Calculated properties

* W2TiVS5Te3 (Cm): PBE+D3(BJ) energy of mixing from W2V2S5Te3 and W2Ti2S5Te3 in the Cm structure 3.336 meV/atom